Compound, Symmetry, Functional, Bulk modulus B_0 [GPa]
AlLa2Si, #38, hybrid DFT (HSE06), 58